Within DFT (r2SCAN), Cu substituting for Co at the coincidence interface of Si-terminated CoSi2(111) with bcc Ta(110) (one solute per 1.22 nm² of interface, lattice-matched at 5:8 surface cells with a 24.7° twist, mismatch strain of 0.5% and -1.5% taken up by Ta) (remark: not checked against measurements; an idealized interface, with no sites tried inside the Ta; the conductor would break within itself first) is found to have a free-surface segregation energy from a substitutional site in bulk CoSi2 (negative if bound) (solute on the Ta fracture surface) of 0.49 eV.